Computed values

We ran PBEsol on a neutral Ni vacancy defect (v(Ni)) in MoNiB2 (Pnma, No. 62) (32-atom cell, from the pure elements) and found that its defect formation energy is 1.79 eV.
When a neutral Hf vacancy defect (v(Hf)) in HfTiNi2Cu2Ga2 (P-4m2, No. 115) (32-atom cell) is calculated with HSE06, the density of states within about 0.4 eV of the Fermi energy is 0.334 states/eV per atom.
We ran PBEsol on Zr3Rh2NiGa3(10-10) (P-62m, No. 189) (12.3 Å film) and found that its density of states within about 0.2 eV of the Fermi energy is 0.683 states/eV per atom.
We ran SCAN+rVV10 on LiSrCrF6 (P312, No. 149) and found that its maximum site-projected spin moment is 2.829 μB.
When CaPdCuGa2(100) (I-4m2, No. 119) (6.4 Å film) is calculated with r²SCAN (remark: doubtful), the density of states within about 0.2 eV of the Fermi energy is 0.470 states/eV per atom.
We ran PBEsol on Ca4Nb4SnGe3 (Amm2, No. 38) and found that its mean atomic volume is 22.0 A^3/atom.
When Mg2CdZn2Se5 (R3m, No. 160) is calculated with r²SCAN+D3(BJ)-ATM, the mean atomic volume is 25.0 A^3/atom.
We ran r²SCAN on neutral antisite Ta on the La sublattice (Ta(La)) in Sr2LaTaO6 (P2_1/c, No. 14) (40-atom cell, from the pure elements) and found that its defect formation energy is 4.06 eV.
When the (110) surface of In6GaBi2 (C2/m) (9.3 Å film) is calculated with HISS, the E_vac − EF is 4.02 eV.
When the (110) surface of Sc3Au2Cu (P4/mmm) (9.4 Å film) is calculated with r²SCAN+rVV10+SOC, the calculated electronic band gap is 0.00 eV.
When neutral antisite Fe on the Ta sublattice (Fe(Ta)) in TaFe4In (F-43m, No. 216) (24-atom cell) is calculated with HSE06, the net spin magnetic moment per cell is 41.8 μB and the maximum site-projected spin moment is 3.077 μB.
We ran r²SCAN on a Ge atom occupying a Si lattice site (Ge(Si)) in HfNi2Si2 (I4/mmm, No. 139) (1 in 18) and found that its cell parameter a is 3.733 Å, its unit-cell edge length c is 9.622 Å, its average bond length at the dopant site (5 nearest neighbors) is 2.315 Å and its relative change in mean atomic volume is 0.449 %.
When V3W3Mo2(010) (Immm, No. 71) (6.5 Å film) is calculated with r²SCAN, the surface energy is 3.29 J m-2.
When a neutral Au vacancy defect (v(Au)) in Ni7Au2 (P-31m, No. 162) (27-atom cell) is calculated with r²SCAN, the mean radial shift ⟨Δr⟩ of the defect's first neighbours (negative if inward) is -0.070 Å and the maximum host-atom displacement Δr_max is 0.282 Å.
When V3PO7(11-20) (R3m, No. 160) (12.0 Å film) is calculated with PBEsol, the CBM depth below vacuum is 4.11 eV.
When the (001) surface of Pd6AuIn5 (Immm) (13.6 Å film) is calculated with r²SCAN, the density of states within about 0.2 eV of the Fermi energy is 0.413 states/eV per atom.
We ran r²SCAN on Al2O3(10-10) (P6_3/mmc, No. 194) (5.2 Å film) and found that its CBM depth below vacuum is 2.97 eV. When Al2O3 (phase not stated) is measured, the electron affinity is 1.92 eV.
We ran HSE06 on LiAlO2(110) (I4_1/amd, No. 141) (6.9 Å film) and found that its CBM depth below vacuum is 1.64 eV.
We ran SG4 on Ti6Ga2O(111) (Fm-3m, No. 225) (18.5 Å film) and found that its E_vac − EF is 4.19 eV.
When CaIrCoSi2(100) (I-4m2, No. 119) (4.0 Å film) is calculated with PBEsol+SOC, the E_vac − EF is 4.24 eV.
When an As atom occupying a Se lattice site (As(Se)) (site 1 of 4) in HfSeTe (P3m1, No. 156) (1 in 16) is calculated with r²SCAN (remark: doubtful: it includes the strain energy of another functional's geometry), the ΔE_sub is 2.10 eV.
When Cu2GeSe3 (Cmc2_1, No. 36) is calculated with MACE-MPA-0 (machine-learned potential), the bulk modulus K is 55 GPa.
When a neutral Co-on-Al antisite (next to 6 Al, 2 Co, 4 Ni and 2 Rh) in RhCoNi4Al6 (Pmm2) (24-atom cell) is calculated with HSEsol, the density of states within about 0.4 eV of the Fermi energy is 0.238 states/eV per atom, the near-EF spin polarization is 6.87 % and the maximum site-projected spin moment is 2.194 μB.
We ran HSE06 on a two-dimensional crystal of Mg2MnI6 (P-31m, No. 162) (1 layer) and found that its calculated electronic band gap is 3.98 eV.